NiS4 (space group P2/m) by HSE06+D3 -> calculated band gap 0.00 eV
cubic Cs₂AgMoCl₆ (cesium silver molybdenum chloride) (space group No. 225) by r2SCAN+U+rVV10 -> net magnetic moment 0.00 μB per atom
Y2Te3 (space group Immm) by r2SCAN -> net magnetic moment 0.00 μB per atom
NaBa2BiH2 (space group Pnma) by r2SCAN -> calculated band gap 1.50 eV
Ta3Nb4V (space group Im-3m) by r2SCAN -> density 11.32 g/cm³, energy above competing phases 51 meV/atom, cohesive energy 6.76 eV/atom, states at Fermi level 1.02 per eV per atom
NiIr3Si2 (space group P-3m1) by r2SCAN -> volume 12.8 Å³ per atom
SrMnGe2O6 (space group C2/c) by r2SCAN+U -> largest atomic moment 4.25 μB, magnetisation 0.00 T, lead of parallel spins over the best other order -5 meV per magnetic atom
rhombohedral Ca₂PbCl₆ (calcium lead chloride) (space group No. 166) by a fit to the RPA's screening (on r2SCAN's bands) -> inverse range of the screening 1.24 Å⁻¹